Simulation summary

NaCl-type holmium bismuthide by r²SCAN+rVV10 -> rms displacement along one axis at 0 K (Ho) 0.036 Å, rms displacement along one axis at 0 K (Bi) 0.032 Å
InAlAs₂ [R3m] by r²SCAN+rVV10 -> rms displacement along one axis at 0 K (In) 0.041 Å, rms displacement along one axis at 0 K (Al) 0.053 Å, rms displacement along one axis at 0 K (As) 0.042 Å